Calculated properties

CdIn2GeAs4 (I-42m); r²SCAN+rVV10; rms displacement along one axis at 0 K (Cd) 0.046 Å; rms displacement along one axis at 0 K (In) 0.042 Å; rms displacement along one axis at 0 K (Ge) 0.042 Å; rms displacement along one axis at 0 K (As) 0.043 Å
Na2FeF5 (C2/c); r²SCAN+U; rms displacement along one axis at 0 K (Na) 0.067 Å; rms displacement along one axis at 0 K (Fe) 0.043 Å; rms displacement along one axis at 0 K (F) 0.069 Å
IrPS (P213); r²SCAN; rms displacement along one axis at 0 K (Ir) 0.024 Å; rms displacement along one axis at 0 K (P) 0.039 Å; rms displacement along one axis at 0 K (S) 0.040 Å
Zn2GaO2N (Cmc21); r²SCAN; rms displacement along one axis at 0 K (Zn) 0.042 Å; rms displacement along one axis at 0 K (Ga) 0.037 Å; rms displacement along one axis at 0 K (O) 0.053 Å; rms displacement along one axis at 0 K (N) 0.050 Å